## ZrO2 in P42/nmc, tetragonal structure, in shear on (010) along [100], other stresses relaxed
HSE06 on r²SCAN geometries results
remark: past the first instability in r2SCAN; on a coarse k-mesh that may miss the band edges
band gap at the r2SCAN maximum stress: 4.52 eV

## gaseous Bi(OMe)3⁺, doublet, cation of: trimethoxobismuth
ωB97X-D3(BJ) results
Bi partial atomic charge (Hirshfeld): 0.92 e
min. Hirshfeld charge, single OCH3 ligand: -0.11 e
most positive Hirshfeld fragment charge of a methoxo (OCH₃) ligand: 0.29 e
Bi Hirshfeld spin population: 0.01
lowest Hirshfeld spin population on any one OMe ligand: 0.00
highest Hirshfeld spin population on any one OMe ligand: 0.98